Computed values

| Formula | Case | Method | Remark | Thermochemical threshold at 0 K [eV] |
|---|---|---|---|---|
| gas-phase ion-pair formation e⁻ + Mo(NtBu)2(NH2)2 → Mo(NtBu)(NH2)2⁻ + NtBu⁺ (rearranged) + e⁻ | - | B2GP-PLYP-D3(BJ)//ωB97X-D3(BJ) | not checked against measurements | 10.67 |
| electron-impact dissociative attachment of SnF$_{3}$Br gas forming SnF$_{2}$Br and F⁻ | - | r²SCAN-D4//ωB97X-D3(BJ) | not checked against measurements | 1.19 |
| dissociative ionization of gaseous Se(CF$_{3}$)Cl into Se(CF$_{3}$) + Cl⁺ + 2 e⁻ by electron impact | - | CCSD(T)//ωB97X-D3(BJ) | not checked against measurements | 15.45 |
| dissociative ionization of gaseous SiF$_{2}$ClBr into SiF$_{2}$Cl + Br⁺ + 2 e⁻ by electron impact | - | ωB97M-V//ωB97X-D3(BJ) | not checked against measurements | 15.85 |
| gas-phase dissociative electron attachment e⁻ + TiCp(OMe)3 → TiCp(OMe)2⁻ + OCH3 | - | r²SCAN-D4//ωB97X-D3(BJ) | not checked against measurements; a ground state's spin is unsure | 3.73 |
| dissociative ionization of gaseous CH$_{2}$FCH$_{2}$ into CH$_{2}$FCH + H⁺ + 2 e⁻ by electron impact | parent molecule: 2-fluoroethyl radical | B2GP-PLYP-D3(BJ)//ωB97X-D3(BJ) | not checked against measurements; a ground state's spin is unsure | 18.17 |
| gas-phase dissociative ionization e⁻ + TiCl4(OMe2) → TiCl3(OMe2) + Cl⁺ + 2 e⁻ | - | PBE0-D3(BJ)//ωB97X-D3(BJ) | not checked against measurements | 16.01 |
| dissociative (e,2e) reaction of gas-phase MoH$_{2}$F$_{3}$ leading to atomic F and rearranged MoH$_{2}$F$_{2}$⁺ | - | PBE0-D3(BJ)//ωB97X-D3(BJ) | not checked against measurements | 13.28 |